Calculated properties

We ran LAK on r2SCAN geometries on an O vacancy (charge +1; the missing O was bonded to 1 In and 3 Zn; nearest metals In at 1.8 Å, Zn at 2.2 Å, Zn at 2.4 Å, Zn at 2.5 Å and Ga at 3.5 Å) in a-InGaZnO<sub>4</sub> obtained at a quenching rate of 270 K ps⁻¹ (remark: not checked against measurements; a learned potential made the glass; it may ionize in a larger cell; this form is never the stable one in HSE06) and found that its second-moment width √M<sub>2</sub> of the full In, Ga and H ESR hyperfine envelope is 345.1 mT, its standard deviation of the full EPR spectrum due to In, Ga and H hyperfine splittings excluding the largest-contributing nucleus is 12.9 mT and its normalized participation ratio of the spin density (~170-atom cell) is 0.044.